Computed values

With DFT-r2SCAN, we obtain for a H(i)-Cl(O) pair in monoclinic ZrO2 (charge +2, at a 3-fold site of O, C1 symmetry, local vibrational mode: the highest of 2, mainly a stretch of O-H) a deuterium isotopic shift Δν in the harmonic approximation (D substituted for the defect H) of -973.7 cm^-1, a ν(H)/ν(D) (harmonic, H → D at the defect) of 1.376 and a harmonic wavenumber shift Δν for ¹⁸O-for-¹⁶O substitution at one oxygen atom 0.97 Å from the defect's hydrogen of -11.0 cm^-1.